Calculated properties

According to DFT (r2SCAN), Ti3Pt2Zn (P-3m1) has a G of 44 GPa and a Young's modulus E of 121 GPa.